First-principles data

Ga4PAs3 (space group P3m1), at 6 GPa | TASK | hole conductivity effective mass (directional harmonic mean) 0.230 m_0
Li2PdH4 (space group I4/mmm) | r²SCAN | ΔHf -0.36 eV/atom
calcium chloride (CaCl2), 2D form | GGA-PBEsol | lattice parameter along the a axis 4.057 Å | mean distance to the closest neighbouring atom 2.724 Å | z_max − z_min of the atomic positions 2.783 Å | shortest Cl–X distance (X in the first shell) 2.724 Å | maximum distance from Cl to its first-shell neighbors 2.724 Å
MgCd2Te3 (space group Imm2) | GGA-PBEsol | mass density 5.154 g/cm³ | mean distance to the closest neighbouring atom 2.794 Å | lattice parameter along the a axis 4.587 Å | cell length b 13.73 Å | c-axis lattice parameter 6.464 Å | mean Te-site bond distance (CN = 4) 2.804 Å